baddeleyite-type HfO2, O-Zr pair (O_i–Zr_Hf), charge +1, spin 1/2, about C1 symmetry, nucleus: O with 3 Hf at 2.05 to 2.13 Å and 1 O at 2.29 Å, 2.29 Å from the atom with the most spin / HSE06 (remark: this charge is never the stable one) / smallest-magnitude principal value of the ¹⁷O hyperfine tensor -5.83 MHz / oxygen-17 hyperfine interaction tensor eigenvalue with the middle absolute value -6.24 MHz / principal component of A(¹⁷O) with the largest absolute value -59.1 MHz / A_iso^core(¹⁷O) 14.9 MHz